Simulation summary

* CoTi6Se2 (P31m), neutral antisite Co on the Ti sublattice (Co_Ti) (12-fold site), 27-atom simulation cell, with respect to the elemental phases: GGA-PBEsol E_f 1.0 eV
* A15 V3Ge (Pm-3n), Cr substituting for Ge, 25% Cr: HSE electronic density of states near the Fermi level (within about 0.4 eV) 0.764 states/eV per atom